DFT (PBEsol) run on Sc12TiAl3 (P4/mmm), neutral Al interstitial, 32-atom cell, from the pure elements finished: energy of formation = 1.44 eV
DFT (r2SCAN) run on Sc2PbZrO6 (R3), neutral point defect Pb_i, 30-atom supercell, referenced to the pure elements finished: energy of formation = 6.17 eV
DFT (r2SCAN) run on PbP2O6 (P2_1/c), neutral point defect H_i, 72-atom supercell, referenced to the pure elements finished: energy of formation = 2.56 eV
r2SCAN+rVV10 run on FeTeO3F (P2_1/c), neutral point defect V_O (site 3 of 3), 48-atom supercell, referenced to the pure elements (remark: not the ground state; doubtful: it includes the strain energy of another functional's geometry) finished: energy of formation = 3.65 eV